{"compound": "OsPd8", "space_group": "I4/mmm", "method": "MS1", "density of electronic states g(E) within roughly 0.2 eV on either side of the Fermi level [states/eV per atom]": 1.440, "spin polarisation near the Fermi level [%]": 3.10, "largest local magnetic moment (spin contribution) [μB]": 0.724}
{"compound": "CGaHfNb", "space_group": "Pm, #6", "system": "lattice fixed to that of TaNbGaC", "method": "PBEsol", "density of electronic states g(E) within roughly 0.2 eV on either side of the Fermi level [states/eV per atom]": 0.365}
{"compound": "Cu6Sn", "space_group": "R-3m, #166", "system": "+0.75% equibiaxial strain in (10-10)", "method": "AM05", "density of electronic states g(E) within roughly 0.2 eV on either side of the Fermi level [states/eV per atom]": 0.296}
{"compound": "PuRh3", "space_group": "Pm-3m, #221", "system": "ε_biax = +3.6% in the (111) plane, all other strains zero", "method": "PBEsol", "density of electronic states g(E) within roughly 0.2 eV on either side of the Fermi level [states/eV per atom]": 4.675, "mean Fermi speed [10⁵ m/s]": 0.894, "strain energy [meV atom⁻¹]": 58.58, "direction-averaged in-plane stress σip (positive for tension) [GPa]": 15.17}